According to LDA (VWN), the Mn-Fe-Al compound MnFeAl (Fmm2) has a net moment of 0.0 μB/atom.
According to HSE06, strontium molybdenum fluoride (SrMoF6) (P312) (+1.6% equibiaxial strain in (11-20)) has a net moment of 0.2 μB/atom.
At the r2SCAN level, lanthanum iron manganese silicide (LaFeMnSi2) (I-4m2) (remark: doubtful) shows a net moment of 0.4 μB/atom.
At the r2SCAN+rVV10 level, the Ta-Fe-Mn compound Ta2Fe3Mn (R-3m) shows a net moment of 1.2 μB/atom.
According to rSCAN, the Zr-Co-Cu-Zn compound ZrCoCuZn (F-43m) has a net moment of 0.4 μB/atom.
According to PBEsol+SOC, the Mn-Fe-In compound MnFe2In (Fm-3m) has a net moment of 0.5 μB/atom.
According to HSE06, samarium osmium germanide (SmOsGe3) (I4mm) (at the lattice parameters of LaOsGe3) has a net moment of 1.1 μB/atom.
At the r2SCAN level, Cd2Mn2SeTe3 (P3m1) (remark: not the ground state) shows a net moment of 1.2 μB/atom.
At the LDA+U+SOC level, indium lead chromium fluoride (InPbCrF6) (P3) shows a net moment of 0.3 μB/atom.
According to PBEsol, Hf2MnVPt4 (Cmmm) (on the lattice of Mo2MnVPt4) has a net moment of 0.3 μB/atom.
At the PBEsol level, CuAlF6 (R-3) shows a net moment of 0.2 μB/atom.
At the r2SCAN+rVV10 level, stannite copper manganese tin selenide (-1% equibiaxial strain in (001)) shows a net moment of 0.6 μB/atom.
At the PBEsol+SOC level, the Ni-Pd-Co compound NiPd3Co4 (C222) shows a net moment of 1.1 μB/atom.
At the optPBE-vdW level, chromium copper telluride (CrCuTe4) (P2/m) (at the lattice parameters of CrAuTe4) shows a net moment of 0.5 μB/atom.
At the r2SCAN level, ScVF6 (Fm-3m) shows a net moment of 0.2 μB/atom.
According to AM05, Lu2CrAuC (P4/mmm) (at 4 GPa) has a net moment of 0.4 μB/atom.